Simulation summary

According to r2SCAN+rVV10, K4EuP2S8 (Ibam, no. 72) (for T = 300 K) has a cubic anharmonic force as a percentage of the harmonic force at classical thermal displacements of 20, a percentage share of four-phonon interactions in the scattering of heat-conducting phonons of 22 and a percentage contribution of tunneling to thermal conductivity of 41.

According to r2SCAN+rVV10, BaSrTe2 (R-3m) (at 300 K) has a cubic anharmonic force as a percentage of the harmonic force at classical thermal displacements of 20, a percentage share of four-phonon interactions in the scattering of heat-conducting phonons of 16 and a percentage contribution of tunneling to thermal conductivity of 1.

At the r2SCAN+rVV10 level, TlHgO (C2/m, no. 12) (for T = 300 K) shows a cubic anharmonic force as a percentage of the harmonic force at classical thermal displacements of 23, a percentage share of four-phonon interactions in the scattering of heat-conducting phonons of 13 and a percentage contribution of tunneling to thermal conductivity of 5.

At the r²SCAN level, Ca7CuPt2O12 (C2, no. 5) (for T = 300 K) shows a cubic anharmonic force as a percentage of the harmonic force at classical thermal displacements of 16, a percentage share of four-phonon interactions in the scattering of heat-conducting phonons of 8 and a percentage contribution of tunneling to thermal conductivity of 20.